crystal	space group	method	remark	result
WMo3Te6Se2	P-6m2	r²SCAN+rVV10	-	bulk over shear modulus 1.34; longitudinal sound speed 3.27 km/s; transverse sound speed 2.00 km/s; mean sound speed 2.21 km/s; Debye temperature 227 K; minimum lattice thermal conductivity 0.48 W/(m K)
Ni15PtGe4 (nickel platinum germanide)	P4/mmm	r2SCAN meta-GGA	-	sizes of spin moments (with spin-orbit coupling, Pt) 0.33 μB; net spin moment (with spin-orbit coupling) 4.15 μB per formula unit
Li4Sc3NpTe8 (lithium scandium neptunium telluride)	R-3m	r²SCAN+rVV10	-	sizes of spin moments (with spin-orbit coupling, Np) 3.60 μB; net spin moment (with spin-orbit coupling) 3.88 μB per formula unit
Ta4W2Al3C3 (tantalum tungsten aluminum carbide)	C2/c	r2SCAN meta-GGA	-	calculated band gap 0.00 eV
SmAsS	Pnma	HSE06 hybrid DFT	4f levels left out	calculated band gap 0.00 eV
La2MgIn9 intermetallic	P4/mmm	r2SCAN meta-GGA	-	unscreened plasma energy of free electrons 4.76 eV; least unscreened plasma energy over polarisations 4.02 eV; lowest plasmon 11.66 eV; plasmonic quality −ε1/ε2 at 633 nm 1.1; sunlight absorbed by an opaque piece 23 %; daylight through a 10 nm film 18 %
Rb6Au2OCl2	C2/m	r²SCAN+rVV10	-	formation energy -1.17 eV/atom
CmAs	Fm-3m	r²SCAN+rVV10	-	colour CIELAB (L*) 66; colour CIELAB (a*) 0.00; colour CIELAB (b*) 2; colour CIELAB (C*) 2
V3PtN (vanadium platinum nitride)	Pm-3m	r2SCAN meta-GGA	metallic, and in good metals electrons carry most of the heat	electronic thermal conductivity by Wiedemann Franz at 300 K 18 W/(m K); bulk over shear modulus 1.56; longitudinal sound speed 6.53 km/s; transverse sound speed 3.84 km/s; mean sound speed 4.26 km/s; Debye temperature 550 K; minimum lattice thermal conductivity 1.5 W/(m K)
Ru2GaB2	I4/mmm	r2SCAN meta-GGA	-	wavelength (dip in reflectance) 390 nm; reflectance (dip in reflectance) 42 %
BaYZn2 intermetallic	P4/mmm	r2SCAN meta-GGA	-	colour CIELAB (L*) 78; colour CIELAB (a*) -2; colour CIELAB (b*) 0.00; colour CIELAB (C*) 2
Hf2Ni9Cu intermetallic	P4/mmm	r2SCAN meta-GGA	-	electrons per atom (filled shells, Hf 5d) 3.3; band centre from the Fermi level (filled shells, Hf 5d) -3.20 eV; electrons per atom (filled shells, Ni 3d) 8.9; band centre from the Fermi level (filled shells, Ni 3d) -1.96 eV; electrons per atom (filled shells, Cu 3d) 9.7; band centre from the Fermi level (filled shells, Cu 3d) -2.72 eV
Ca2Ni4ZnSb3	P-4m2	r2SCAN meta-GGA	-	formation energy -0.53 eV/atom
Ac2WN4 (actinium tungsten nitride)	C2/m	r2SCAN meta-GGA	-	electrons per atom (filled shells, N 2p) 3.9; band centre from the valence band top (filled shells, N 2p) -2.03 eV
YIn2 intermetallic	Imma	r2SCAN meta-GGA	-	mean interband ε2 from 800 to 2500 nm 30
K2NiVS4 (potassium nickel vanadium sulfide)	Fddd	r²SCAN+rVV10	-	Neel temperature 46 K; mean field temperature 61 K; Curie Weiss temperature -61 K; magnon bandwidth 40 meV; fastest magnon speed 27 km/s; slowest magnon speed 16 km/s
Li4Ge9O20	C2	r2SCAN meta-GGA	-	mean electron effective mass 0.41 m_e
Pd2TiTe3 (palladium titanium telluride)	P21/m	r²SCAN+rVV10	-	formation energy -0.55 eV/atom
Rb4Ce3BiS8 (rubidium cerium bismuth sulfide)	R-3m	r²SCAN+rVV10	-	sizes of spin moments (with spin-orbit coupling, Ce) 0.98 μB; net spin moment (with spin-orbit coupling) 0.99 μB per formula unit
CdRh2S4 (cadmium rhodium sulfide)	Fd-3m	r2SCAN meta-GGA	-	distance to the next valence band 0.00 eV
Ti6CuSe2 (titanium copper selenide)	P-62m	r2SCAN meta-GGA	-	plasma frequency 2.24 eV; rms Fermi velocity 2.28 ×10⁵ m/s; resistivity times mean free path 24.4 ×10⁻¹⁶ Ω m²; lowest plasma frequency 1.16 eV; highest plasma frequency 3.51 eV; resistivity times mean free path along best axis 10.5 ×10⁻¹⁶ Ω m²
Na2PdS8O26	P21/c	r2SCAN meta-GGA	-	electrons per atom (filled shells, Pd 4d) 8.5; band centre from the valence band top (filled shells, Pd 4d) -1.17 eV; electrons per atom (filled shells, S 3p) 1.2; band centre from the valence band top (filled shells, S 3p) -6.85 eV; electrons per atom (filled shells, O 2p) 4.6; band centre from the valence band top (filled shells, O 2p) -4.00 eV
Ag2Nb3TeS6	Amm2	r2SCAN meta-GGA	-	permittivity at 633 nm (ε1) 13; permittivity at 633 nm (ε2) 9.8
Ba2Au3Al5 intermetallic	Ibam	r2SCAN meta-GGA	-	resistivity times mean free path along worst axis 24.9 ×10⁻¹⁶ Ω m²
Ca5AsN5	Pbcm	r2SCAN meta-GGA	-	nearest neighbours (As–N) 1.81 Å; nearest neighbours (Ca–N) 2.35 Å
Tb3Pd7P4	C2/m	r2SCAN meta-GGA	-	reflectance (450 nm) 43 %; reflectance (550 nm) 42 %; reflectance (633 nm) 44 %; reflectance (650 nm) 44 %
Y2NiZn3 intermetallic	Pmm2	r2SCAN meta-GGA	-	permittivity at 633 nm (ε1) -9.6; permittivity at 633 nm (ε2) 11
CaLaAgGe (calcium lanthanum silver germanide)	F-43m	r2SCAN meta-GGA	-	electrons per atom (filled shells, Ge 4s) 1.5; band centre from the Fermi level (filled shells, Ge 4s) -8.31 eV; electrons per atom (filled shells, Ge 4p) 3.4; band centre from the Fermi level (filled shells, Ge 4p) -1.97 eV
BaMg2NiIn intermetallic	P4/mmm	r2SCAN meta-GGA	-	colour CIELAB (L*) 78; colour CIELAB (a*) -2; colour CIELAB (b*) -1; colour CIELAB (C*) 3
Ti2InN (titanium indium nitride)	R-3m	r2SCAN meta-GGA	-	mean Bader basin volume (Ti) 10.4 Å³; mean Bader basin volume (In) 24.7 Å³; mean Bader basin volume (N) 11.9 Å³
ErBCO (Ba2ErCu3O7)	-	r2SCAN meta-GGA	metallic, and in good metals electrons carry most of the heat	bulk over shear modulus 1.93; longitudinal sound speed 5.45 km/s; transverse sound speed 3.02 km/s; mean sound speed 3.36 km/s; Debye temperature 424 K; minimum lattice thermal conductivity 1.1 W/(m K)
Sr3Fe2O4Cl2	I4/mmm	r²SCAN+U	-	energy above hull 41 meV/atom; density 4.62 g/cm³